LAK on r²SCAN geometries gives an O atom (bonded to 1 In and 3 Zn; 3.29 Å from the defect) at interstitial H (charge -1; as a hydroxyl; nearest metals Zn at 2.4 Å, Zn at 2.5 Å, Zn at 2.7 Å, Zn at 2.8 Å and Zn at 2.8 Å) in amorphous In-Zn oxide (In:Zn = 1:5) (remark: such values missed their lab check; a learned potential made the glass; it may ionize in a larger cell; metals trap two of the electrons, and in HSE06 such forms are almost never as stable as charge +1) a C_Q(¹⁷O) of -1.79 MHz.